Relaxed structures from a DFT study of one Cs atom on free-standing monolayer 1T-PtS2 with two S vacancies, one in each face and as close as they can be

They can include metastable forms and reference structures, such as a clean host or a free molecule. Learned potentials proposed many of the starting structures, and made any amorphous part.

A slab (CsPt16S30, net moment 1 μB), relaxed in r2SCAN+rVV10:
47
Lattice="14.0943 0 0 -7.0471 12.206 0 0 0 16" pbc="T T F"
S 0.846 2.476 5.762
S 11.449 2.515 5.848
S -0.894 5.575 5.8
S 2.653 5.583 5.829
S -2.668 8.648 5.801
S 0.886 8.651 5.797
S 7.901 8.661 5.848
S -4.482 11.704 5.762
S -0.887 11.715 5.829
S 7.935 2.541 5.903
S 4.435 2.563 5.853
S 6.166 5.605 5.903
S 9.684 5.593 5.882
S 4.446 8.689 5.851
S 2.698 11.715 5.851
Pt -0.781 1.397 7.019
Pt 2.571 1.487 6.96
Pt 0.867 4.538 7.02
Pt -0.889 7.626 7.034
Pt -2.686 10.691 7.021
Pt -6.23 10.834 7.019
Pt 6.147 1.523 7.118
Pt 9.731 1.519 7.13
Pt 11.466 4.548 7.088
Pt 4.391 4.565 7.118
Pt 7.931 4.581 7.141
Pt 2.653 7.64 7.056
Pt 6.179 7.671 7.13
Pt 9.669 7.659 7.088
Pt 0.894 10.686 7.056
Pt 4.444 10.705 7.129
S 4.31 0.493 8.294
S 7.934 0.492 8.344
S 11.575 0.498 8.309
S -0.844 3.524 8.296
S 2.58 3.49 8.294
S -2.634 6.618 8.308
S 0.868 6.602 8.284
S 4.391 6.628 8.344
S -4.419 9.717 8.296
S -0.897 9.659 8.284
S 2.621 9.653 8.303
S 6.217 9.778 8.309
S 6.155 3.555 8.381
S 9.714 3.557 8.373
S 7.935 6.637 8.373
Cs 0.87 0.507 10.238
